Formula	Symmetry	Theory	Remark	top zone-centre optical mode [cm-1]
Zr2Si	I4/mcm	HISS	without LO-TO splitting	348